Computed values

We ran DFT-HSE06 on SrCdZn2Si2 [P-3m1] and found that its volume per atom is 20.8 Å³/atom.
We ran DFT (LDA) on Cd2Mg2Se3S [Pmm2] and found that its volume per atom is 20.2 Å³/atom.
We ran DFT-r2SCAN on Hf2Sc2O7 [C2/m] and found that its volume per atom is 14.5 Å³/atom.
When Ir3Te8 [R-3] is calculated with DFT-r2SCAN, the volume per atom is 24.9 Å³/atom.
When TlOsCl6 [R-3m] is calculated with DFT-r2SCAN, the volume per atom is 27.3 Å³/atom.
We ran DFT-r2SCAN on TaRuVO6 [P42nm] (remark: doubtful) and found that its volume per atom is 10.7 Å³/atom.
We ran SevenNet-l3i5 (machine-learned potential) on cubic VCsF3 and found that its volume per atom is 16.4 Å³/atom.
When Cu5Au [P-62m] is calculated with HISS+SOC, the volume per atom is 13.0 Å³/atom.
We ran DFT-r2SCAN on InB2AlP4 [Pm] and found that its volume per atom is 17.1 Å³/atom.
When 4H-tin disulfide [P63mc] is calculated with PET-OMat-S+D3(BJ) (machine-learned potential), the volume per atom is 22.7 Å³/atom.
We ran PET-OMat-S+D3(BJ) (machine-learned potential) on TiSnS4 [P3m1] (-2% biaxial strain in the (0001) plane) and found that its volume per atom is 20.2 Å³/atom.
When FeMnCo2 [P4/mmm] is calculated with vdW-DF2, the volume per atom is 12.4 Å³/atom.